r2SCAN meta-GGA run on wurtzite-type AlN with indium substituted on 16.7% and lanthanum on 16.7% of the cation sites, stress-free, Al32In8La8N48 SQS supercell, one configuration finished: ε⊥^S (static, E ⊥ c) = 12.05, static relative permittivity εr along c at constant strain = 13.86